We ran r2SCAN on a Zn atom (bonded to 5 O; 3.64 Å from the defect) at interstitial H (charge -1; as H on metal; nearest metals Zn at 1.7 Å, In at 1.8 Å, Ga at 2.5 Å, Zn at 3.3 Å and Zn at 3.3 Å) in a-InGaZnO4 (cooling rate 270 K/ps) (remark: not checked against measurements; a learned potential made the glass; usually not the lowest form at this charge; without the cell's charged background, about 0.2 eV higher per unit of positive charge; with the core hole its sign may differ) and found that its ΔEB(Zn 1s, initial state) with respect to the pristine-film Zn average is -0.14 eV and its initial-state Zn 1s core-level binding energy shift relative to the same atom in the defect-free structure is -0.01 eV.